Calculated properties

TiSi (Pnma, no. 62), V in solid solution, Δμi ≤ 0 and vacancy E_f ≥ 0 as the only bounds on the rich limits, no limits from other compounds; r2SCAN meta-GGA (remark: not checked against measurements); equilibrium interstitial diffusion activation energy Q in the Ti-rich limit, measured from its lowest-energy site 4.16 eV; equilibrium interstitial diffusion activation energy Q in the Si-rich limit, measured from its lowest-energy site 5.77 eV
ZrB2 (P6/mmm), dissolved Ta, rich limits set by the pure elements or spontaneous vacancies, ignoring other compounds; r2SCAN meta-GGA (remark: not checked against measurements; may not be converged with the cell's size; this route is in doubt); equilibrium interstitial diffusion activation energy Q in the Zr-rich limit, measured from its lowest-energy site 13.96 eV; equilibrium interstitial diffusion activation energy Q in the B-rich limit, measured from its lowest-energy site 17.16 eV